First-principles data

HCOOH* → HCOO* + H* on Ru(0001) already carrying 11.8 × 10¹⁴ F adatoms/cm² (1.02 nm² cell) was studied in optB88-vdW//rev-vdW-DF2 (remark: the same calculation in rev-vdW-DF2 missed its lab check on clean surfaces' barriers), where its activation barrier relative to the adsorbed reactant equals 1.82 eV, its Ea of the reverse step, with the products adsorbed apart as the reference equals 0.72 eV, its energy of the activated complex relative to the reactant in the gas phase equals 0.40 eV and its transition-state energy relative to that on the clean surface, both referenced to the gas phase equals 0.94 eV.
Within RPBE//rev-vdW-DF2, CNH2* dissociation to CNH* + H* at the (111) surface of platinum is found to have an activation barrier relative to the adsorbed reactant of 1.64 eV.
Within optB88-vdW//rev-vdW-DF2, the surface reaction Al(CH3)2ClF_ads → Al(CH3)ClF_ads + CH3_ads at the Al/Ru-terminated (110) surface of RuAl (remark: the same calculation in rev-vdW-DF2 missed its lab check; an adsorbate has partly split; the barrier may be too low, as DFT didn't follow the whole path) is found to have an activation barrier relative to the adsorbed reactant of 0.18 eV.
Within RPBE//rev-vdW-DF2, the reaction HCOOH* → CHOH* + O* on Ir(211) precovered with 1.6 hfac per nm² (1.82 nm² cell, hfac: hexafluoroacetylacetonate) is found to have an activation barrier relative to the adsorbed reactant of 1.02 eV and an Ea of the reverse step, with the products adsorbed apart as the reference of 1.22 eV.
Within rev-vdW-DF2, the surface reaction Mo(C6H6)2(ads) → Mo(C6H6)(ads) + C6H6(ads) on CO-covered Mo(110) (9.1 CO per nm²) (1.75 nm² cell) (remark: this method missed its lab check on clean surfaces' barriers; the program warned about an electronic state; the barrier may be too high, as the path starts above the reactants' lowest state; the path may rise further; only an estimate, as no saddle converged) is found to have an activation barrier relative to the adsorbed reactant of 0.90 eV.
the reaction HI* → H* + I* on Rh(111) precovered with 3.0 PF3 per nm² (1.01 nm² cell) was studied in r2SCAN+rVV10//rev-vdW-DF2 (remark: the same calculation in rev-vdW-DF2 missed its lab check on clean surfaces' barriers; the saddle is mainly another motion than the bond's breaking; the slab's lower magnetic state isn't used), where its activation barrier relative to the adsorbed reactant equals 0.09 eV and its Ea of the reverse step, with the products adsorbed apart as the reference equals 2.17 eV.
Within rev-vdW-DF2, dissociation of adsorbed CH3NH2 into CH3NH* and H* on Al-terminated ZrAl3(110) (D0₂₃ structure) (remark: this method missed its lab check; a stray imaginary mode, so a lower structure may lie near) is found to have an activation barrier relative to the adsorbed reactant of 1.09 eV and an energy of the activated complex relative to the reactant in the gas phase of -0.05 eV.
Within rev-vdW-DF2, the reaction Si2Cl6* → 2 SiCl3* on Ni/Si-terminated NiSi(111) precovered with 6.9 CO per nm² (1.16 nm² cell) (remark: this method missed its lab check on clean surfaces' barriers; the surface itself rearranges; only an estimate, as no saddle converged) is found to have an activation barrier relative to the adsorbed reactant of 2.55 eV and an energy of the activated complex relative to the reactant in the gas phase of 1.98 eV.
CNH2* dissociation into NH2* and C* on the Si-terminated Mo5Si3(110) surface was studied in RPBE//rev-vdW-DF2, where its activation barrier relative to the adsorbed reactant equals 2.02 eV.
Within rev-vdW-DF2, SiH2Cl2* dissociation into SiHCl2* and H* on Si-terminated TaSi2(10-12) with 6.5 preadsorbed I atoms per nm² (1.53 nm² cell) (remark: this method missed its lab check on clean surfaces' barriers; the surface itself rearranges; an adsorbed state may be short-lived; it may split as it lands; the barrier may be too high, as the path starts above the reactants' lowest state; the layer rearranges into a higher form than its reference, and a lower one may exist; the search may have missed a lower arrangement of the layer) is found to have an activation barrier relative to the adsorbed reactant of 2.68 eV.
the reaction C2H2* → CHC* + H* on Si/Ti-terminated C54-TiSi2(131) (axes a < b < c) was studied in rev-vdW-DF2 (remark: this method missed its lab check), where its activation barrier relative to the adsorbed reactant equals 1.34 eV and its energy of the activated complex relative to the reactant in the gas phase equals -1.56 eV.
the reaction Cu(Me-amd)* → Cu* + Me-amd* on Al-terminated θ-CuAl2(001) precovered with 21.9 Cu per nm² (1.46 nm² cell, Me-amd: N,N'-dimethylacetamidinate) was studied in r2SCAN+rVV10//rev-vdW-DF2 (remark: the same calculation in rev-vdW-DF2 missed its lab check on clean surfaces' barriers; the surface itself rearranges; the layer rearranges into a lower form than its reference; an adsorbed state may be short-lived; the layer has a lower arrangement that the search missed; the barrier may be too high, as the path starts above the reactants' lowest state; counts from the reactant's rearranged layer; the top may be too high, as its layer is in a higher form than the reactant's; the layer is metastable), where its activation barrier relative to the adsorbed reactant equals 0.66 eV.
the reaction Si3H8* → SiH3SiHSiH3* + H* on Si-terminated IrSi(011) (axes b < a < c) precovered with 2.5 CH2CHCH2 per nm² (1.57 nm² cell) was studied in r2SCAN+rVV10//rev-vdW-DF2 (remark: the same calculation in rev-vdW-DF2 missed its lab check on clean surfaces' barriers; it may split as it lands; the layer rearranges into a higher form than its reference, and a lower one may exist), where its activation barrier relative to the adsorbed reactant equals 0.81 eV.
the reaction Rh(CH2CHCH2)(CO)2* → Rh(CH2CCH2)(CO)2* + H* on Si-terminated MnP-type RhSi(011) (axes b < a < c) precovered with 3.8 N(CH3)2 per nm² (1.58 nm² cell) was studied in optB88-vdW//rev-vdW-DF2 (remark: the same calculation in rev-vdW-DF2 missed its lab check on clean surfaces' barriers; the barrier may be too low, as DFT didn't follow the whole path), where its activation barrier relative to the adsorbed reactant equals 1.72 eV, its energy of the activated complex relative to the reactant in the gas phase equals -0.42 eV and its transition-state energy relative to that on the clean surface, both referenced to the gas phase equals 0.50 eV.
Within rev-vdW-DF2, the reaction Ni(CH3CH(CH2)CH3)Cl* → Ni(CH3C(CH2)CH3)Cl* + H* on Al-terminated NiAl(100) (remark: this method missed its lab check; the barrier may be too low, as DFT didn't follow the whole path) is found to have an activation barrier relative to the adsorbed reactant of 0.32 eV.
Within rev-vdW-DF2, the reaction Mo((CH3)3CN)2(N(CH3)2)2* → Mo((CH3)3CN)(N(CH3)2)2* + (CH3)3CN* on Si-terminated tetragonal MoSi2(112) precovered with 19.4 Mo per nm² (1.65 nm² cell) (remark: this method missed its lab check on clean surfaces' barriers; an adsorbed state may be short-lived; only an estimate, as no saddle converged) is found to have an activation barrier relative to the adsorbed reactant of 0.31 eV.
Within rev-vdW-DF2, Al(CH3)2Cl(ads) → Al(CH3)Cl(ads) + CH3(ads) on Al3Ta(110) (Al termination, Al precoverage 17.2 nm⁻²) (1.4 nm² cell) (remark: this method missed its lab check on clean surfaces' barriers) is found to have an activation barrier relative to the adsorbed reactant of 0.35 eV and an energy of the activated complex relative to the reactant in the gas phase of -0.57 eV.
Within r2SCAN+rVV10//rev-vdW-DF2, SiH2I2* → SiH2I* + I* on Cl-precovered Co/Si-terminated CoSi(100) (8.5 Cl/nm²) (1.17 nm² cell) (remark: the same calculation in rev-vdW-DF2 missed its lab check on clean surfaces' barriers; the surface itself rearranges; it may split as it lands; the saddle has no imaginary mode on a rigid slab; the layer rearranges into a higher form than its reference, and a lower one may exist; the barrier may be too low, as DFT didn't follow the whole path; the slab's lower magnetic state isn't used) is found to have an activation barrier relative to the adsorbed reactant of 2.42 eV.
Within rev-vdW-DF2, the reaction HfH(cyclo[CCHCHCHCH])(NH)Cl* → HfH(cyclo[CCHCHCHCH])Cl* + NH* on Hf/N-terminated HfN(100) (remark: this method missed its lab check) is found to have an activation barrier relative to the adsorbed reactant of 1.63 eV.
SiCl4* scission to SiCl3* + Cl* over Ni-terminated δ-phase Ni2Si (100) (lattice axes b < a < c) carrying 2.9 preadsorbed CH2CHCH2 per nm² (1.05 nm² cell) was studied in rev-vdW-DF2 (remark: this method missed its lab check on clean surfaces' barriers; the layer rearranges into a higher form than its reference, and a lower one may exist), where its activation barrier relative to the adsorbed reactant equals 0.96 eV and its energy of the activated complex relative to the reactant in the gas phase equals 0.48 eV.
the elementary step SiH3N(C(CH3)(NCH(CH3)2))(CH(CH3)2)* → SiH3* + iPr-AMD* over Co(0001) (iPr-amd: N,N'-diisopropylacetamidinate) was studied in optB88-vdW//rev-vdW-DF2 (remark: the same calculation in rev-vdW-DF2 missed its lab check; a lower, chelated state may have been missed; the path may rise further; it probably has a faster way to split; only an estimate, as no saddle converged; further bonds break past the saddle), where its activation barrier relative to the adsorbed reactant equals 0.35 eV.